DFT results

Formula, Space group, Theory, Magnetization M [μB per atom]
1T-PtSe2, P-3m1, r²SCAN+rVV10, 0.00